First-principles data

DFT (r2SCAN) gives a Zr atom (bonded to 6 O at 2.04 to 2.45 Å and 1 Pt at 2.81 Å; 2.8 Å into the amorphous ZrO2 from the electrode's outer plane) in a stack of Pt/a-ZrO2/Pt junction with (111)-oriented electrodes (remark: one small model of the interface) a ground-state Bader charge of Zr of 2.54 e and a screening charge (electrons gained) on the core-hole atom in bands within roughly 1 eV of E_F of 0.18.
rev-vdW-DF2 predicts that dissociation of adsorbed CHC into C2* and H* on Al-terminated Al3Ti(110) (remark: not checked against measurements) has a ΔE of reaction with adsorbates at infinite separation of 0.48 eV.
ωB97M-V/SMD//B3LYP-D4 gives the aqueous cleavage of the Si-O bond of Si(OPO(OH)2)(OSiH3)2-OSiH3 (a cluster model of SiO2) by HF (3 further explicit waters, etchant at 1 mol/L, associative path) (remark: this method missed its lab check) an electronic energy of the pre-reaction complex with respect to the separated reactants of -58.3 kJ/mol, a ΔE_elec of TS1 (Si–F formation, H transfer) vs. separated reactants of -39.5 kJ/mol, an electronic energy of the first intermediate (adduct) relative to the separated reactants of -63.3 kJ/mol, a relative electronic energy of TS2 (H transfer, separated reactants as zero) of -47.8 kJ/mol, an INT2 (adduct) electronic energy relative to infinitely separated reactants of -51.9 kJ/mol and a ΔE(TS3, Si–O cleavage) relative to isolated reactants of -46.7 kJ/mol.
DFT (r2SCAN) gives a Ga atom (neighbours O at 1.81, 1.82 and 1.91 Å; H at 1.57 Å; nearest metal Ga at 2.85 Å; 1.57 Å from the defect) at an O vacancy holding two H (charge 0; as two H on metals; the missing O was bonded to 1 In, 1 Ga and 2 Zn; nearest metals In at 1.9 Å, Ga at 2.0 Å, Zn at 2.1 Å, Zn at 2.2 Å and Zn at 3.6 Å) in non-crystalline In–Ga–Zn oxide with [In]:[Ga]:[Zn] = 2:1:1 (remark: such values missed their lab check; a learned potential made the glass; the sign means little, as η is near 1) a C_Q (e²qQ/h) of ⁷¹Ga of 21.1 MHz and an electric-field-gradient (EFG) asymmetry η of 0.92.
PBE0-D3(BJ)//ωB97X-D3(BJ) gives the gas-phase dissociative ionization e⁻ + NbCl4(NHMe) → NbCl3(NHMe)⁺ + Cl + 2 e⁻ (remark: not checked against measurements) a thermochemical onset at 0 K of 10.19 eV.
harmonic transition-state theory on RPBE//rev-vdW-DF2 predicts that SiHF_ad → SiF_ad + H_ad on δ-Ni2Si (100) (Ni-terminated, axes b < a < c) has a log10 k_f(200 °C) in s⁻¹ of 11.4, a log10 k_f(300 °C) in s⁻¹ of 11.8, a log10 k_f(400 °C) in s⁻¹ of 12.1 and a log₁₀(k_−1/s⁻¹), reverse step, per site with θ = 1 for each reacting adsorbate, T = 300 °C of 10.7.
HSE06 (relaxed in HSE06) gives H at an interstitial site in amorphous In-Ga oxide (In:Ga = 2:1 at. ratio) (remark: a learned potential made the glass; not checked against measurements; some of its traps are shallow in r2SCAN, and may ionise in a larger cell) a standard deviation among sites of the energy of the hydroxyl form with two neighbouring trapped electrons minus that of the hydride form in the -1 charge state of 0.47 eV.
LAK ΔSCF on r²SCAN geometries gives an O atom (neighbours Ga at 1.83 Å (which has 4 O), Ga at 1.89 Å (5 O), Zn at 1.97 Å (5 O)) in non-crystalline In–Ga–Zn oxide with [In]:[Ga]:[Zn] = 3:1:1 (pristine structure from quench run 4) (remark: not checked against measurements; a learned potential made the glass) an oxygen 1s core-level binding energy minus its mean value in the film without defects of 0.32 eV.
binary-encounter-Bethe (BEB) theory on Hartree-Fock orbitals with an ωB97M-V threshold gives gaseous Si(NMe2)3 (name: tris(dimethylamido)silicon) (remark: not checked against measurements) a total ionization cross section at an incident electron energy of 50 eV of 24.7 Å², a total ionization cross section at an incident electron energy of 70 eV of 26.3 Å², a total ionization cross section at an incident electron energy of 100 eV of 25.6 Å², a total ionization cross section at an incident electron energy of 200 eV of 20.3 Å², a total ionization cross section at an incident electron energy of 500 eV of 11.9 Å² and a total ionization cross section at an incident electron energy of 1000 eV of 7.19 Å².
transition-state theory on r²SCAN+rVV10 gives the reaction MoOCl4 → MoOCl3* + Cl* on Al2O3 (amorphous, bare surface) (1.11 nm² periodic slab, gas held at 10 Pa) (remark: this method missed its lab check on sticking probabilities; one patch of a glass that a learned potential made; the adsorbed molecule has a nearly broken bond) a log₁₀ of the net reaction rate per surface site (s⁻¹) at 150 °C, side reactions ignored of 1.6, a log₁₀ of the net reaction rate per surface site (s⁻¹) at 250 °C, side reactions ignored of 3.6, a log₁₀ of the net reaction rate per surface site (s⁻¹) at 350 °C, side reactions ignored of 4.1 and a log₁₀ of the net reaction rate per surface site (s⁻¹) at 450 °C, side reactions ignored of 4.1.
dielectric-dependent r²SCAN hybrid on r²SCAN geometries predicts that the perfect dislocation with an angle of 60° between Burgers vector and line direction in cubic Al1 P1 (#216) (Burgers vector 1/2⟨110⟩, line along ⟨110⟩, glide plane (111), core structure: glide set, with a 5/7 ring and a single period, dipole array with cores 19 Å apart) (remark: the same calculation in HSE06 missed its lab check) has a highest occupied electronic state of the two cores, referenced to the bulk valence band edge (bulk E_g = 2.58 eV) of 0.68 eV and an energy of the lowest empty state with respect to the top of the bulk valence band, taken over both cores, at a bulk energy gap of 2.58 eV of 2.12 eV.
PBEsol ΔSCF on r²SCAN+rVV10 geometries predicts that an O atom (in OH; bonded to H, and to Ir of the surface) of reacted acetic acid (split into C2H3O (on Ir and O) and OH (on Ir)) on Ir(111)-(2×2) with 0.25 ML of O in fcc sites (adsorption density 0.98 nm⁻²) (remark: other products may be lower) has an O 1s binding energy (referenced to the Fermi level, calibrated to one measured line) of 529.73 eV.
r²SCAN + defect scattering theory predicts that tetragonal Hf2 Si1 (#140) (remark: not checked against measurements) has a Δρ_0 per at.% excess Hf, Si-vacancy-compensated, dilute limit of 35.0 μΩ·cm and a Δρ_0 per at.% excess Si, Si_Hf antisite-compensated, dilute limit of 28.6 μΩ·cm.
RPBE//r²SCAN+rVV10 gives a neutral C atom on Si's site in clean Si(001)-2×1, calculated in a cell of four dimers (cell area 1.18 nm²) (remark: r2SCAN+rVV10 missed its lab check) a segregation energy from the ninth atomic layer to the top atomic layer (negative if favourable) of -0.72 eV, a segregation energy from the ninth atomic layer to the second atomic layer (negative if favourable) of -0.18 eV, a segregation energy from the ninth atomic layer to the third atomic layer (between the dimer rows) (negative if favourable) of 0.43 eV, a segregation energy from the ninth atomic layer to the third atomic layer (under a dimer row) (negative if favourable) of -0.65 eV, a segregation energy from the ninth atomic layer to the fourth atomic layer (between the dimer rows) (negative if favourable) of 0.34 eV and a segregation energy from the ninth atomic layer to the fourth atomic layer (under a dimer row) (negative if favourable) of -0.60 eV.
DFT (LDA) gives the midpoint configuration between AbC AcB and AbC BaC in antiparallel-stacked bilayer SnSe2 (stacking order: bottom → top, anions: uppercase, doping: symmetric dual gate, carrier temperature: 300 K, geometry: fixed) (remark: not checked against measurements) an electronic free energy relative to AbC AcB stacking with 3×10¹³ electrons per cm² of 26.03 meV per unit cell.
r²SCAN+rVV10//rev-vdW-DF2 gives H2O adsorbed on Ru(10-15) (remark: the same calculation in rev-vdW-DF2 missed its lab check) a ΔE_ads (negative for stable adsorption) of -1.00 eV.
r²SCAN+rVV10 predicts that a shorted capacitor of tetragonal (P4mm) PbTiO3 (001) between RuO2-ended SrRuO3(001) electrodes (17 cation planes thick, ending in PbO, at -1% biaxial strain, cubic perovskite SrRuO3 strained to fit the film, abrupt single-domain model, planes counted from the interface that the polarization points away from) (remark: not checked against measurements) has an out-of-plane polar cation–anion displacement δ_z in cation plane 7 of 0.38 Å, an out-of-plane polar cation–anion displacement δ_z in cation plane 8 of 0.31 Å, an out-of-plane polar cation–anion displacement δ_z in cation plane 9 of 0.38 Å, an out-of-plane polar cation–anion displacement δ_z in cation plane 10 of 0.31 Å, an out-of-plane polar cation–anion displacement δ_z in cation plane 11 of 0.38 Å and an out-of-plane polar cation–anion displacement δ_z in cation plane 12 of 0.31 Å.
hybrid DFT (HSE06) gives an argon interstitial defect (Ar(i)) in w-AlN (remark: the carriers may be the host's own; a lower state may be missing; not converged with the cell's size; the host's gap may be too narrow; this method missed its lab check) a (2+/1+) thermodynamic transition level above the valence band edge of 1.32 eV, a (2+/1+) thermodynamic transition level below the conduction band edge of 4.28 eV, a (1+/0) thermodynamic transition level above the valence band edge of 1.64 eV and a (1+/0) thermodynamic transition level below the conduction band edge of 3.95 eV.
DD-r²SCAN predicts that a carbon interstitial defect paired with a gallium substitutional (C(i)–Ga(Si)) in c-Si (total spin moment of 0 μB in the +1 charge state and 1 μB in the 0 charge state, with a metastable structure in the 0 charge state) (remark: it has rearranged away from the named sites; one vibration describes it poorly; from an extrapolated curve; such barriers missed their lab check, and real ones can be far lower) has a classical electron-capture energy barrier from the crossing of the configuration-coordinate curves, initial charge +1 of 0.01 eV and a Marcus-theory energy barrier to electron capture, initial charge +1 of 0.01 eV.
HSE06 on r²SCAN geometries predicts that an O atom (bonded to 1 Ga and 2 Zn; to 2 Ga and 2 Zn without the defect; 2.97 Å from the defect) at interstitial H (charge +1; as a hydroxyl; nearest metals In at 2.6 Å, Zn at 2.6 Å, In at 2.6 Å, Ga at 2.7 Å and Zn at 2.9 Å) in amorphous InGaZnO4 (cooled at 3 K/ps) (remark: such values missed their lab check; a learned potential made the glass; includes a lasting rearrangement of the glass) has a ¹⁷O C_Q of 3.38 MHz.
rev-vdW-DF2//r²SCAN+rVV10 predicts that (2,4-dimethylpentadienyl)(ethylcyclopentadienyl)ruthenium adsorbed on hydroxylated monoclinic ZrO2(-111), with 4.5 bridging OH per nm² (undissociated, 0.75 molecules/nm²) (remark: not checked against measurements) has a binding energy to the surface (negative if bound) of -0.85 eV.
r²SCAN+rVV10 gives 2-atom Mo cluster on the TiN(111) surface terminated with a monolayer of NH substituting for the next N layer (energetically preferred flat adsorption geometry) (remark: an idealized termination) a closest Mo···Mo contact within the cluster of 2.46 Å, a shortest distance to a surface N atom of 1.96 Å, a total Bader charge of the cluster of 1.63 e, a net spin magnetization of the cluster by Hirshfeld partitioning of 0.8 μB and a cluster adhesion energy referenced to the unrelaxed gas-phase cluster in its supported shape (positive means bound) of 3.65 eV.
ωB97M-V//ωB97X-D3(BJ) gives the reaction HCHO⁺(g) → HCO⁺(g) + H(g) (remark: not checked against measurements) a ΔE_diss(0 K) of 1.16 eV.
DFT (r2SCAN) gives a Ga atom (bonded to 5 O at 1.82 to 2.10 Å) in Ga2O3 (amorphous) (pristine structure from quench run 2) (remark: such values missed their lab check; a learned potential made the glass) a C_Q (e²qQ/h) of ⁷¹Ga of 14.8 MHz and an electric-field-gradient (EFG) asymmetry η of 0.55.